First-principles data

TiTaCN (space group P4/mmm, #123) by PBEsol -> stiffness matrix element C13 132.3 GPa, stiffness matrix element C33 715.9 GPa, stiffness matrix element C44 172.2 GPa, Drude plasma energy ħω_p averaged over directions 7.603 eV, Drude plasma frequency for light polarized in the basal plane 7.650 eV, intraband plasma energy for polarisation parallel to the c axis 7.507 eV
LiAl (space group Fd-3m, #227), on the lattice of LiZn by r2SCAN -> bulk elastic modulus 78 GPa
TiCuAl (space group I4mm, #107) by PET-OMat-S (machine-learned potential) -> heat of formation -0.30 eV per atom
rorisite (CaFCl) (space group P4/nmm, #129), -3% biaxial strain in the (001) plane by PBEsol -> length of lattice vector a 3.736 Å, lattice parameter c 7.084 Å, mass density 3.175 g/cc, mean nearest-neighbor separation 2.501 Å, smallest first-neighbour distance of calcium 2.313 Å, maximum first-shell bond length around calcium 2.313 Å; vs experimental value: unstrained CaFCl (PbFCl type, P4/nmm): a = 3.9 Å